crystal & space group & case & method & remark & result \\
\hline
Mg$_2$SnSiN$_4$ & I$\bar{4}$2m & +1% uniaxial strain along [001], other dimensions held & r2SCAN & - & calculated E$_g$ (direct) 2.314 eV \\
Yb$_4$Sb$_2$O & I4/mmm & on the lattice of Yb4As2O & PBE0 & 4f levels left out & calculated E$_g$ (direct) 1.818 eV; median photon energy of the optical transitions 5.110 eV \\
Ba$_2$GeO$_4$ & I4/mmm & - & r2SCAN & doubtful: two programs disagree under PBEsol & calculated E$_g$ (direct) 3.516 eV \\
Sr$_2$CaB$_2$Se$_6$ & C2/m & - & r2SCAN0 & - & calculated E$_g$ (direct) 3.392 eV \\
MgAl$_2$GeO$_6$ & R3 & - & mBJ & - & calculated E$_g$ (direct) 6.367 eV \\
BaPbTi$_2$O$_6$ & Amm2 & - & PBEsol0 & - & calculated E$_g$ (direct) 3.765 eV \\
C$_7$H$_6$FN$_3$O$_4$S$_2$ & P1 & +1.2% biaxial strain in the (001) plane & optPBE-vdW & - & calculated E$_g$ (direct) 3.570 eV \\
AlInTe$_3$ & R3m & - & HSE06+D3 & - & calculated E$_g$ (direct) 1.827 eV \\